First-principles data

Calculations on the reaction Ru(PhEt)(Et-chd·H)* + H2 → RuH(PhEt)* + Et-chd·H2 on methylated amorphous SiO2 (a model of SiOCH), with 2.8 Si-CH3 and 1.4 OH per nm², carrying the product of O-H* + Ru(PhEt)(Et-chd) → O-Ru(PhEt)(Et-chd·H)* (1.45 nm² cell, gas at 10 Pa) with transition-state theory on optB88-vdW//r²SCAN+rVV10 (remark: not checked against measurements; a higher saddle may lie on the way; a lower path may exist; an unconfirmed saddle; its electronic state is in doubt; one patch of a glass that a learned potential made; the slab may have a lower form; with estimated vibrations) yield a log10 of the net rate per site in s⁻¹, ignoring competing reactions (150 °C) of -12.3, a log10 of the net rate per site in s⁻¹, ignoring competing reactions (250 °C) of -9.4, a log10 of the net rate per site in s⁻¹, ignoring competing reactions (350 °C) of -7.4 and a log10 of the net rate per site in s⁻¹, ignoring competing reactions (450 °C) of -6.0.
With transition-state theory on rev-vdW-DF2//r²SCAN+rVV10, we obtain for the reaction [C3H6Cl2Si]H* + RuO4 → [C3H6Cl2Si]ORuO2(OH)* at a full inhibitor layer of trichloro(propyl)silane (bound by Si(nPr)Cl3 + H* → SiC3H7Cl2* + HCl; 2.6 per nm²), less one molecule per cell, on amorphous Si3N4 with 4.3×10¹⁴ cm⁻² NH2 and 4.3×10¹⁴ cm⁻² NH (cell footprint 1.16 nm², gas pressure set to 10 Pa) (remark: not checked against measurements; from a constrained structure, not a true saddle; its edge-sharing tetrahedra may be unusually reactive; one patch of a glass that a learned potential made; the product can fall back, so it assumes a further step that takes 1 s; the slab has a lower form; with estimated vibrations) a log10 of the net rate per site in s⁻¹, ignoring competing reactions (150 °C) of -8.1, a log10 of the net rate per site in s⁻¹, ignoring competing reactions (250 °C) of -6.9 and a log10 of the net rate per site in s⁻¹, ignoring competing reactions (350 °C) of -7.7.